Simulation summary

the reaction Mo((CH3)3CN)2(N(CH3)2)2* → Mo((CH3)3CN)2(CH3NCH2)(N(CH3)2)* + H* on Si-terminated tetragonal MoSi2(112) by RPBE//rev-vdW-DF2 (remark: the surface itself rearranges; the barrier may be far too high, as the path may not begin at the reactant's lowest pose) => activation energy (Ea) relative to the adsorbed reactant state 2.11 eV, transition-state level on the energy profile, with the gas-phase reactant as zero 2.05 eV
the reaction SiF2I2* → SiF2I* + I* on Si-terminated IrSi(011) (axes b < a < c) by r2SCAN+rVV10//rev-vdW-DF2 (remark: the same calculation in rev-vdW-DF2 missed its lab check) => activation energy (Ea) relative to the adsorbed reactant state 0.29 eV, transition-state level on the energy profile, with the gas-phase reactant as zero -0.42 eV
clean W(110) vs. a-Si3N4, σ(NH2) = 4.3 nm⁻², σ(NH) = 4.3 nm⁻², initial uptake of tetrakis(dimethylamido)hafnium after the inhibitor hexamethyldisilazane (100 Pa; a layer with a one-molecule gap in each cell wherever it stays), at 10 Pa precursor by transition-state theory on optB88-vdW//r2SCAN+rVV10 (no better than guessing on published processes) (remark: r2SCAN+rVV10 missed its lab check on sticking probabilities; first steps on ideal surfaces, not a film's selectivity; one patch of a glass that a learned potential made; the slab has a lower form; this approach missed its lab check on selectivity) => log10[uptake rate on W(110) / uptake rate on Si3N4] at 150 °C 0.3, log10[uptake rate on W(110) / uptake rate on Si3N4] at 250 °C 0.8, log10[uptake rate on W(110) / uptake rate on Si3N4] at 350 °C 0.7
bare Mo(110), MoO2Cl2 adsorbed on a full inhibitor layer of benzaldehyde (bound by benzaldehyde → C7H5O* + ½ H2; 2.0 per nm²), 1.54 nm² cell, gas at 10 Pa by transition-state theory on optB88-vdW//r2SCAN+rVV10 (remark: not checked against measurements; with estimated vibrations) => log10 of the equilibrium fractional coverage of the molecular (non-dissociated) precursor state at 400 °C, ignoring its reactions 0.0
amorphous InGaZnO4 of low density (4.75 g/cm³), Zn atom (with a share of the trapped electrons; neighbours O at 1.87 and 1.95 Å; nearest metal Ga at 2.51 Å; 1.34 Å from the defect) at an O vacancy (charge 0; the missing O was bonded to 2 Ga and 1 Zn; nearest metals Zn at 1.3 Å, Ga at 1.6 Å, Ga at 1.7 Å, Ga at 3.5 Å and In at 3.8 Å) by HSE06 ΔSCF on r2SCAN geometries (remark: not checked against measurements; a learned potential made the glass) => Zn 2p chemical shift in binding energy, referenced to the average of all Zn sites in the defect-free film 0.47 eV
quartz (SiO2) in #154, Mg–H complex (Mg(Si)–H(i)), total magnetization (μB): 1 for q = +2, 0 for q = +1 by HSE06 (remark: it has rearranged away from the named sites; the same atoms are lower as another defect; such energies were too low in their lab check) => vertical emission energy for radiative capture of an electron by the defect in charge state +2 5.77 eV, vertical optical ionization energy, hole to the valence band, initial charge state +2 2.06 eV
surface reaction CH2CH_ads → CH2C_ads + H_ads on single-crystal Rh(111) by RPBE//rev-vdW-DF2 => activation energy (Ea) relative to the adsorbed reactant state 0.15 eV
anatase-structured TiO2, (112) film coherently strained by +1% in plane, C2/c, undistorted anatase frame with a ≤ b, monodomain at 0 K and fixed strain by PBEsol (remark: the same calculation in r2SCAN+rVV10 missed its lab check) => lowest principal value of the static dielectric constant κ 30.2, intermediate principal static relative permittivity 64.6, largest principal zero-frequency dielectric constant 69.3